Q: What does DFT-HSE06 give for Ti2Al3 (space group C2/m)?
A: The bulk modulus B<sub>0</sub> is 116 GPa.

Q: What does TPSSh give for NbSe<sub>4</sub>Tl<sub>3</sub> (space group I-43m, no. 217)?
A: The volume per atom is 31.3 Å³ per atom.

Task: estimate the DFT-r2SCAN result for K2NbRuO6 (space group Fm-3m).
Answer: electronic DOS in a window of about ±0.2 eV centered on the Fermi energy 0.540 states/eV per atom

Task: estimate the DFT-r2SCAN result for AuGaZn<sub>2</sub> (space group R3m, no. 160).
Answer: enthalpy of formation -0.07 eV per atom

Task: estimate the DFT-r2SCAN result for O<sub>8</sub>Sc<sub>4</sub>Ti (space group C2/m, no. 12) (+1.5% biaxial strain parallel to (010)).
Answer: maximum first-shell O–neighbour separation r<sub>max</sub> 2.405 Å and perpendicular strain ε<sub>⊥</sub> along the (010) normal -0.673 %

Task: estimate the rVV10 result for Hf<sub>3</sub>S<sub>4</sub>Te<sub>2</sub> (space group P-3m1, no. 164) (remark: without LO-TO splitting).
Answer: maximum zone-center phonon frequency (no LO-TO splitting) 297 cm^-1

Q: What does DFT (LDA) give for FHO (space group P2<sub>1</sub>2<sub>1</sub>2<sub>1</sub>, no. 19) (at 2 gigapascals)?
A: The calculated minimum direct band gap is 3.323 eV.

Q: What does DFT-HSE06 give for Ca<sub>4</sub>PbTe<sub>5</sub> (space group I4/mmm, no. 139)?
A: The lowest ω<sub>opt</sub>(Γ) (< 0 if imaginary) is 28.87 cm^-1.